DFT results

| Compound | Symmetry | System | Theory | Remark | Result |
|---|---|---|---|---|---|
| rhombohedral Ba4 In1 Zn2 | #166 | - | r²SCAN+SOC | - | average DOS within approximately ±0.2 eV of the Fermi level 0.852 states/eV per atom |
| monoclinic Al2 Pd2 Zn3 (100) surface | #12 | 8.7 Å thin film | DFT (PBEsol) | - | surface energy per unit area 1.57 J m⁻² |
| Cu4TiSiSe2Te4 | Cm | - | MACE-MPA-0 (machine-learned potential) | - | compression modulus 40 GPa |
| Si | C2/m | (001) surface, 12.5 Å film, hydrogen-capped | r2SCAN meta-GGA | - | γ (relative to bulk and molecular H2) 0.114 J m⁻² |
| In2Al3P5 | C2 | Cd substituting for In, 1 in 6 | MACE-MPA-0 (machine-learned potential) | - | substitution energy 0.25 eV |
| orthorhombic Ge1 Ir1 (100) surface | #62 | 8.3 Å thin film | HISS+SOC | - | average DOS within approximately ±0.2 eV of the Fermi level 0.369 states/eV per atom |
| orthorhombic Cu1 Fe1 Pt1 | #44 | - | HSE06 hybrid DFT | doubtful: it includes the strain energy of another functional's geometry | ΔEf -0.32 eV/atom |
| ScTi7Mo2Al6 | C2 | - | PET-OMAD-S (machine-learned potential) | - | Hill-averaged shear modulus GH 46.32 GPa; Young's modulus (Voigt–Reuss–Hill average) 123.1 GPa; highest Γ-point phonon frequency of the simulation cell 373.1 cm⁻¹; mixing energy relative to Sc4MoAl3 and Ti4MoAl3 in the I4/mmm structure 3.440 meV atom⁻¹; ν_VRH 0.328; longitudinal wave velocity of the polycrystalline aggregate 6.158 km s⁻¹ |
| hexagonal Cu1 Ni3 Y2 | #194 | neutral vacancy on the Y sublattice, pure-element reservoirs, 36-atom supercell | HSE06 hybrid DFT | doubtful: it includes the strain energy of another functional's geometry | E_f -0.38 eV |
| hexagonal Al3 Ir1 | #194 | Bi substitutional on Ir, dopant: Bi, 25% | vdW-DF3-opt1 | - | average DOS within approximately ±0.4 eV of the Fermi level 0.271 states/eV per atom |
| tetragonal Cu1 Ga2 Pd3 (101) surface | #123 | 11.7 Å thin film | DFT (PBEsol) | - | surface energy per unit area 1.64 J m⁻² |
| monoclinic Ag2 Au2 Sn1 | #15 | - | HSEsol | - | average DOS within approximately ±0.4 eV of the Fermi level 0.232 states/eV per atom |
| CrAu8Ag2 | P-1 | (001) surface, 15.1 Å film | DFT (PBEsol) | not the ground state | total magnetic moment per atom 0.37 μ_B/atom |
| ThSi2-type YSi2 | #141 | Pt substitutional on Si, 1 out of 20 | rev-vdW-DF2 | doubtful: it includes the strain energy of another functional's geometry | substitution energy -2.90 eV |
| rhombohedral Al3 Co1 Ni2 Ru2 (11-20) surface | #160 | 8.2 Å thin film | DFT (PBEsol) | - | surface energy per unit area 2.27 J m⁻² |
| trigonal Au1 In2 Ni1 Pd1 | #156 | neutral Pd-on-In antisite (next to 3 Au and 6 Pd), pure-element reservoirs, 30-atom supercell | BEEF-vdW | doubtful: it includes the strain energy of another functional's geometry | E_f 0.44 eV |